Rh4Pt (110) surface in I4/m, film thickness 8.5 Å / HSE (remark: doubtful: it includes the strain energy of another functional's geometry) / γ_surf 2.72 J/m^2
Cu3GeO4 (010) surface in Pmn21, film thickness 10.9 Å / r²SCAN / γ_surf 0.42 J/m^2
Ge5S2SeTe2 (010) surface in Cm, film thickness 5.9 Å / HSE (remark: doubtful: it includes the strain energy of another functional's geometry) / γ_surf 0.24 J/m^2
rhodium(III) oxide(II), (010) surface plane, film thickness 5.2 Å / r2SCAN+SOC (remark: doubtful: it includes the strain energy of another functional's geometry) / γ_surf 1.93 J/m^2
monoclinic germanium dioxide (001) surface in P21/c, film thickness 9.6 Å / PET-OMAD-S (machine-learned potential) / γ_surf 1.28 J/m^2
Mg4Au2In in R-3m, (10-11) surface, 11.9 Å film / rev-vdW-DF2 (remark: doubtful: it includes the strain energy of another functional's geometry) / γ_surf 0.87 J/m^2
Ag5Cu (11-20) surface in P-3m1, film thickness 8.5 Å / EAM (force field) / γ_surf 1.12 J/m^2
MgTiCuIn (110) surface in P4mm, film thickness 8.5 Å / PET-OMat-S (machine-learned potential) / γ_surf 1.04 J/m^2